## otherwise pristine Si(001)(2×1), reaction F* + H* → HF(g) (recombinative desorption) at neighbouring atoms of two dimers in one row (Si-F and Ge-H), in-plane supercell area of 2.36 nm²
r²SCAN+rVV10 results
remark: the reference surface relaxed to a lower form
saddle-point distance R(F···H) of the bond formed in the reaction: 1.12 angstrom
saddle-point distance R(Ge···H) of the bond broken in the reaction: 2.00 angstrom
saddle-point distance R(Si···F) of the bond broken in the reaction: 1.90 angstrom
imaginary wavenumber of the transition state (lower limit): 556 1/cm